Calculated properties

According to r²SCAN, Ti2Pt2PbSi [P-4m2] has a cell volume per atom of 19 A^3/atom.